formula  space group  theory  remark  theoretical band gap E$_g$ [eV]  experiment
delta-erbium(III) sulfide  P2$_1$/m, no. 11  r2SCANh  4f levels left out  2.37  band gap = 2.58 eV (monoclinic, single crystal)